crystal; space group; case; functional; calculated minimum vertical band gap [eV]
(010)-oriented In2GaAl3P3As3 surface; #8; 6.1 Å film; PBEsol+D3(BJ); 0.597